{"compound": "NaGe3P3", "space_group": "Pmc2_1, no. 26", "system": "hole transport", "method": "HSE06+SOC", "peak τ-scaled power factor σS²/τ at 300 K [×10¹⁰ W/(m K² s)]": 12, "peak τ-scaled power factor σS²/τ at 600 K [×10¹⁰ W/(m K² s)]": 23, "peak τ-scaled power factor σS²/τ at 900 K [×10¹⁰ W/(m K² s)]": 29}
{"compound": "K2AuBi", "space_group": "Cmcm", "system": "holes", "method": "r2SCAN+SOC", "remark": "The undoped crystal's own electrons and holes change the coefficient by 10 μV/K or more up to 10¹⁸ per cm³ at 900 K, and the second set's often at heavier doping and lower temperature too. Those values hang on the gap, and on giving electrons and holes the same relaxation time. r2SCAN usually makes a gap too narrow. HSE06 gives these bands a gap of 1.28 eV", "peak τ-scaled power factor σS²/τ at 300 K [×10¹⁰ W/(m K² s)]": 21, "peak τ-scaled power factor σS²/τ at 600 K [×10¹⁰ W/(m K² s)]": 40, "peak τ-scaled power factor σS²/τ at 900 K [×10¹⁰ W/(m K² s)]": 47}
{"compound": "BaTeO4", "space_group": "P21/c", "system": "electrons", "method": "HSE06+SOC", "peak τ-scaled power factor σS²/τ at 300 K [×10¹⁰ W/(m K² s)]": 3.0, "peak τ-scaled power factor σS²/τ at 600 K [×10¹⁰ W/(m K² s)]": 8.1, "peak τ-scaled power factor σS²/τ at 900 K [×10¹⁰ W/(m K² s)]": 13}
{"compound": "beta′-molybdenum trioxide", "space_group": "P2_1/c, no. 14", "system": "hole transport", "method": "HSE06+SOC", "peak τ-scaled power factor σS²/τ at 300 K [×10¹⁰ W/(m K² s)]": 19, "peak τ-scaled power factor σS²/τ at 600 K [×10¹⁰ W/(m K² s)]": 34, "peak τ-scaled power factor σS²/τ at 900 K [×10¹⁰ W/(m K² s)]": 46}
{"compound": "ordered In0.5Al0.5Se", "space_group": "I4/mcm, no. 140", "system": "n-type carriers", "method": "HSE06+SOC", "peak τ-scaled power factor σS²/τ at 300 K [×10¹⁰ W/(m K² s)]": 2.2, "peak τ-scaled power factor σS²/τ at 600 K [×10¹⁰ W/(m K² s)]": 6.4, "peak τ-scaled power factor σS²/τ at 900 K [×10¹⁰ W/(m K² s)]": 11}
{"compound": "Sr3Be2O5", "space_group": "P2_1/c, no. 14", "system": "n-type carriers", "method": "r2SCAN+SOC", "peak τ-scaled power factor σS²/τ at 300 K [×10¹⁰ W/(m K² s)]": 2.9, "peak τ-scaled power factor σS²/τ at 600 K [×10¹⁰ W/(m K² s)]": 8.0, "peak τ-scaled power factor σS²/τ at 900 K [×10¹⁰ W/(m K² s)]": 15}
{"compound": "BaSrMgP2", "space_group": "Cmc2_1, no. 36", "system": "hole transport", "method": "HSE06+SOC", "peak τ-scaled power factor σS²/τ at 300 K [×10¹⁰ W/(m K² s)]": 6.7, "peak τ-scaled power factor σS²/τ at 600 K [×10¹⁰ W/(m K² s)]": 19, "peak τ-scaled power factor σS²/τ at 900 K [×10¹⁰ W/(m K² s)]": 30}
{"compound": "MgHgSi2P4", "space_group": "I-4, no. 82", "system": "n-type carriers", "method": "r2SCAN+SOC", "peak τ-scaled power factor σS²/τ at 300 K [×10¹⁰ W/(m K² s)]": 15, "peak τ-scaled power factor σS²/τ at 600 K [×10¹⁰ W/(m K² s)]": 44, "peak τ-scaled power factor σS²/τ at 900 K [×10¹⁰ W/(m K² s)]": 79}
{"compound": "c-indium oxide", "system": "n-type carriers", "method": "r2SCAN+SOC", "peak τ-scaled power factor σS²/τ at 300 K [×10¹⁰ W/(m K² s)]": 1.8, "peak τ-scaled power factor σS²/τ at 600 K [×10¹⁰ W/(m K² s)]": 5.1, "peak τ-scaled power factor σS²/τ at 900 K [×10¹⁰ W/(m K² s)]": 9.2}
{"compound": "CuPt-ordered GaAs0.5P0.5", "system": "n-type carriers", "method": "HSE06+SOC", "peak τ-scaled power factor σS²/τ at 300 K [×10¹⁰ W/(m K² s)]": 22, "peak τ-scaled power factor σS²/τ at 600 K [×10¹⁰ W/(m K² s)]": 78, "peak τ-scaled power factor σS²/τ at 900 K [×10¹⁰ W/(m K² s)]": 150}
{"compound": "lanarkite (monobasic lead sulfate)", "system": "n-type carriers", "method": "r2SCAN+SOC", "peak τ-scaled power factor σS²/τ at 300 K [×10¹⁰ W/(m K² s)]": 4.0, "peak τ-scaled power factor σS²/τ at 600 K [×10¹⁰ W/(m K² s)]": 10, "peak τ-scaled power factor σS²/τ at 900 K [×10¹⁰ W/(m K² s)]": 16}
{"compound": "BaLaCuTeSe2", "space_group": "Cmcm", "system": "electrons", "method": "HSE06+SOC", "peak τ-scaled power factor σS²/τ at 300 K [×10¹⁰ W/(m K² s)]": 3.6, "peak τ-scaled power factor σS²/τ at 600 K [×10¹⁰ W/(m K² s)]": 9.8, "peak τ-scaled power factor σS²/τ at 900 K [×10¹⁰ W/(m K² s)]": 17}